Calculated properties

HSE06 ΔSCF on r²SCAN+rVV10 geometries predicts that a surface O atom (bonded to 3 Hf, and to O of the adsorbate; 1.7 Å below the adsorbate-free surface's top heavy atom) beside adsorbed atomic O on hydroxylated monoclinic HfO2(-111), with 2.3 terminal OH, 2.3 bridging OH and 2.3 H2O per nm² (coverage 0.76 per nm²) (remark: its lab check passed, but had no case like this; less sure, as electrons probably drifted into a level that the hole pulls down) has an O 1s binding energy (referenced to the vacuum level of the adsorbate-free surface, calibrated to one measured line) of 537.26 eV and a XPS chemical shift of O 1s from the substrate component of 2.54 eV.
PBEsol ΔSCF on r²SCAN+rVV10 geometries predicts that a surface O atom (bonded to Si, and to Ge of the adsorbate; 0.1 Å above the adsorbate-free surface's top heavy atom) beside the adsorbed product of the step O-Ge(OMe)3* + Sb(SiMe3)3 → O-Ge(OMe)2(Sb(SiMe3)2)* + SiMe3(OMe) (earlier: Ge(OMe)4 binds at O-H and loses OMe as MeOH) on α-cristobalite SiO2(101) surface with 4.9 single silanol groups per nm² (at a coverage of 0.61/nm²) (remark: its lab check passed, but had no case like this; the product may have lower forms; less sure, as electrons probably drifted into a level that the hole pulls down) has an O 1s binding energy (referenced to the vacuum level of the adsorbate-free surface, calibrated to one measured line) of 537.27 eV and a XPS chemical shift of O 1s from the substrate component of -0.68 eV.